| formula | space group | system | theory | remark | result | experimental value |
|---|---|---|---|---|---|---|
| Zr2Hf4CS5 | Cm | - | PBEsol | - | density of electronic states g(E) within roughly 0.4 eV on either side of the Fermi level 0.409 states/eV per atom | - |
| VTaCN | P-6 | in the TaNbCN lattice | vdW-DF2 | - | density of electronic states g(E) within roughly 0.4 eV on either side of the Fermi level 0.459 states/eV per atom | - |
| Ni5Pt4Fe2Mn | P4mm | - | r2SCAN | - | density of electronic states g(E) within roughly 0.4 eV on either side of the Fermi level 0.559 states/eV per atom; spin polarization near the Fermi level -40.78 %; largest atomic spin magnetic moment 3.795 μ_B | - |
| Al3B5N4As4 | Cm | on the lattice of Al3B5N4P4 | optB88-vdW | doubtful: the average over energy may be far from the value at the Fermi level itself, and can even change the other way | density of electronic states g(E) within roughly 0.4 eV on either side of the Fermi level 0.171 states/eV per atom | - |
| Nb2ZrPb3O9 | P4mm | +0.8% [001] uniaxial strain | PBE | - | density of electronic states g(E) within roughly 0.4 eV on either side of the Fermi level 0.294 states/eV per atom | - |
| TiNiSi-type NiMnGe | - | +3.6% [010] uniaxial strain | optB88-vdW | - | density of electronic states g(E) within roughly 0.4 eV on either side of the Fermi level 0.567 states/eV per atom; spin polarization near the Fermi level -35.20 %; largest atomic spin magnetic moment 2.969 μ_B | - |
| In4Cu7Co | P-3m1 | - | PBEsol | - | density of electronic states g(E) within roughly 0.4 eV on either side of the Fermi level 0.385 states/eV per atom | - |
| MnS2 | Pa-3 | - | PW91 | - | density of electronic states g(E) within roughly 0.4 eV on either side of the Fermi level 0.535 states/eV per atom; spin polarization near the Fermi level -94.83 %; largest atomic spin magnetic moment 1.079 μ_B | MnS2 (pyrite, Pa-3): ordered moment = 5 μB (for Mn) |
| Al11In | Amm2 | - | r2SCAN | - | density of electronic states g(E) within roughly 0.4 eV on either side of the Fermi level 0.371 states/eV per atom | - |
| PbSi7C4Ge4 | P3m1 | under 7.5 GPa pressure | PBEsol | - | density of electronic states g(E) within roughly 0.4 eV on either side of the Fermi level 0.277 states/eV per atom | - |
| AgPtRu2 | P3m1 | under 4 GPa pressure | PBEsol | - | density of electronic states g(E) within roughly 0.4 eV on either side of the Fermi level 0.670 states/eV per atom | - |
| SnTiSe4 | Imma | biaxial ε∥ = -2.25%, (001) plane | PBE | - | density of electronic states g(E) within roughly 0.4 eV on either side of the Fermi level 0.333 states/eV per atom | - |
| InRu6La2Si3 | Pmm2 | +3% [001] uniaxial strain | PBE | - | density of electronic states g(E) within roughly 0.4 eV on either side of the Fermi level 0.802 states/eV per atom | - |
| ZrTaC2 | Pmm2 | -2.25% biaxial strain in the (001) plane | LAK | - | density of electronic states g(E) within roughly 0.4 eV on either side of the Fermi level 0.244 states/eV per atom | - |
| NbTi3O8 | Immm | -0.5% biaxial strain in the (001) plane | PBE | doubtful: the average over energy may be far from the value at the Fermi level itself, and can even change the other way | density of electronic states g(E) within roughly 0.4 eV on either side of the Fermi level 0.351 states/eV per atom | - |
| Pt10SrBa | P6/mmm | biaxial ε∥ = +2%, (0001) plane | PBE | - | density of electronic states g(E) within roughly 0.4 eV on either side of the Fermi level 0.779 states/eV per atom; energy difference ΔE with respect to the unstrained lattice 9.785 meV atom⁻¹; mean in-plane normal stress in the tension-positive convention 3.850 GPa | - |
| WSiC2 | Cm | - | PBEsol | - | density of electronic states g(E) within roughly 0.4 eV on either side of the Fermi level 0.340 states/eV per atom | - |
| Ta3Ti3C4Si2 | P3m1 | biaxial ε∥ = -0.8%, (0001) plane | PBE | - | density of electronic states g(E) within roughly 0.4 eV on either side of the Fermi level 0.362 states/eV per atom; energy difference ΔE with respect to the unstrained lattice 1.795 meV atom⁻¹; mean in-plane normal stress in the tension-positive convention -2.399 GPa | - |
| Sn5Ge11 | Pmm2 | biaxial ε∥ = +1.5%, (010) plane | LDA | - | density of electronic states g(E) within roughly 0.4 eV on either side of the Fermi level 0.075 states/eV per atom | - |
| MoWN2 | Cm | - | AM05 | - | density of electronic states g(E) within roughly 0.4 eV on either side of the Fermi level 0.398 states/eV per atom | - |
| TiW3S7Se | P3m1 | - | PBE+rVV10L | - | density of electronic states g(E) within roughly 0.4 eV on either side of the Fermi level 0.169 states/eV per atom | - |
| Al2TiCo2Ni | P-4m2 | - | PBEsol | - | density of electronic states g(E) within roughly 0.4 eV on either side of the Fermi level 0.937 states/eV per atom | - |
| TiNb6N7 | R-3m | - | PBE | - | density of electronic states g(E) within roughly 0.4 eV on either side of the Fermi level 0.465 states/eV per atom | - |
| Ni2TaHf2Si3 | Cm | - | TPSS | - | density of electronic states g(E) within roughly 0.4 eV on either side of the Fermi level 0.432 states/eV per atom | - |
| CrMo5W2N8 | Pm | -3% [010] uniaxial strain | MS2 | - | density of electronic states g(E) within roughly 0.4 eV on either side of the Fermi level 0.382 states/eV per atom | - |
| FeZrRbAs2 | I-4m2 | spin polarization neglected | PBEsol | - | density of electronic states g(E) within roughly 0.4 eV on either side of the Fermi level 0.910 states/eV per atom; energy relative to the ferromagnetically initialized state 520.8 meV per Fe atom | - |
| Sn3NbTe8 | P-6m2 | - | r2SCAN+D3(BJ) | - | density of electronic states g(E) within roughly 0.4 eV on either side of the Fermi level 0.589 states/eV per atom | - |
| WGe2SiO8 | Immm | -2.4% biaxial strain in the (001) plane | LDA | - | density of electronic states g(E) within roughly 0.4 eV on either side of the Fermi level 0.217 states/eV per atom; energy difference ΔE with respect to the unstrained lattice 22.19 meV atom⁻¹; mean in-plane normal stress in the tension-positive convention -16.65 GPa | - |
| Al2AgCo2Ni | P-4m2 | in the NiCo2CuAl2 lattice | LDA | - | density of electronic states g(E) within roughly 0.4 eV on either side of the Fermi level 1.163 states/eV per atom; spin polarization near the Fermi level -60.34 %; largest atomic spin magnetic moment 1.536 μ_B | - |
| GaSb | Pa-3 | - | r2SCAN | - | density of electronic states g(E) within roughly 0.4 eV on either side of the Fermi level 0.122 states/eV per atom | - |
| VTiW2O8 | Immm | biaxial ε∥ = -1.2%, (001) plane | r2SCAN | not the ground state | density of electronic states g(E) within roughly 0.4 eV on either side of the Fermi level 0.275 states/eV per atom; spin polarization near the Fermi level 44.12 %; largest atomic spin magnetic moment 1.473 μ_B | - |
| Co6TiGe6 | P6/mmm | - | PBE | - | density of electronic states g(E) within roughly 0.4 eV on either side of the Fermi level 0.769 states/eV per atom | - |